Calculated properties

delafossite CuAlO2 [R-3m], -0.8% biaxial strain in the (0001) plane / DFT-r2SCAN / electron effective mass m*: 0.72 mₑ
Al3Sc2BN6 [P3m1, #156] / WC / electron effective mass m*: 0.69 mₑ
ordered K3OBr0.5I0.5 [P4/mmm, #123] / DFT (LDA) / electron effective mass m*: 0.31 mₑ
ordered AlSb0.25As0.75 [P-43m, #215] / PBEsol+D3(BJ) / electron effective mass m*: 0.17 mₑ
Mg4CdHgO6 [P2/m] / DFT-PBEsol / electron effective mass m*: 0.26 mₑ
ordered W0.75Mo0.25SSe [Pm, #6] / DFT-PBE (remark: doubtful) / electron effective mass m*: 0.63 mₑ
ordered W0.5Mo0.5O2 [P-6m2, #187] / PBE+D3(BJ) / electron effective mass m*: 0.65 mₑ
ordered ZrGe0.5Si0.5O4 [P3, #143], uniaxially strained by -0.75% along [11-20] / DFT-PBEsol / electron effective mass m*: 0.80 mₑ
AuBr [P4_2/ncm, #138], biaxially strained by -2.4% in the (001) plane / r2SCAN+D3(BJ) / electron effective mass m*: 0.60 mₑ
CaCd2P2 [P-3m1], at 6 GPa / DFT-r2SCAN (remark: doubtful) / electron effective mass m*: 0.37 mₑ
Pb2CO3Br2 [P4/mbm, #127], at a pressure of 7.5 GPa / WC / electron effective mass m*: 0.52 mₑ
HgCd2Cl6 [Immm, #71] / DFT (LDA) / electron effective mass m*: 0.31 mₑ
AlGa2YN4 [Pm, #6] / DFT-PBE / electron effective mass m*: 0.22 mₑ
Sn2PbBaO6 [I4mm, #107], keeping the BaPbTi2O6 lattice / DFT-PBEsol / electron effective mass m*: 0.27 mₑ
ZrTiO4 [Pmn21], -2% biaxial strain in the (001) plane / DFT-PBEsol / electron effective mass m*: 3.11 mₑ
ordered CuIn0.5Ga0.5O2 [Imm2, #44] / DFT (LDA) / electron effective mass m*: 0.46 mₑ
19H-SiC, under uniaxial strain of +4.5% in the [0001] direction, other dimensions fixed / GFN1-xTB (tight binding) / electron effective mass m*: 0.62 mₑ [experiment: unstrained SiC (alpha, wurtzite, P63mc): electron mass = 0.6 m_e (300 K)]
AlScO3 [R3m, #160] / PBE+D3(BJ) / electron effective mass m*: 0.75 mₑ
Sn2ZrS6, atomically thin sheet / DFT (LDA) / electron effective mass m*: 0.60 mₑ
GeSi2N4 [P2_1/m, #11], uniaxially strained by +1% along [010] / GFN1-xTB (tight binding) / electron effective mass m*: 0.99 mₑ
NbBiCs4Br12 [R-3m, #166] / DFT-PBE (remark: doubtful) / electron effective mass m*: 3.72 mₑ
Zn3Cd3MgO7 [Cm, #8], under uniaxial strain of +1.6% in the [001] direction, other dimensions fixed / revPBE+D3 / electron effective mass m*: 0.12 mₑ
Zr2LaKO6 [I-42m, #121], biaxially strained by -1.2% in the (001) plane / DFT-PBEsol / electron effective mass m*: 1.23 mₑ
InF3 [R-3c, #167] / DFT-r2SCAN / electron effective mass m*: 0.50 mₑ